According to DFT (r2SCAN), CeLi<sub>2</sub>Zn<sub>3</sub> in P6/mmm has a volume of 17.4 Å³ per atom.